Computed values

[r²SCAN] LuIn3Al4O12 (space group R3): enthalpy of mixing ΔH_mix from the R3c end members LuAlO3 and InAlO3 = 7.432 meV atom⁻¹
[GGA-PBE] LiBGeO4 (space group I-4), (100) slab, 4.6 Å thick: ionization energy = 6.93 eV
[GGA-PBE] alpha-quartz GeO2 (space group P3121), (0001) surface, 5.6 Å film (remark: doubtful: it includes the strain energy of another functional's geometry): E_surf = 1.73 J/m²
[DFT-LDA] FeMnO2 (space group I4_1/amd): density of states N(E) averaged over approximately EF ± 0.2 eV = 0.880 states/eV per atom, spin polarisation of the electronic states near the Fermi level = -36.00 %, largest local spin magnetic moment μ_spin = 4.033 μ_B